Calculated properties

At the PBEsol level, a (110) film of LaAu2 (about 8 Å thick, with Pt for the outermost Au) shows a D(E) averaged from about 0.2 eV below to about 0.2 eV above E_F of 0.555 states/eV per atom.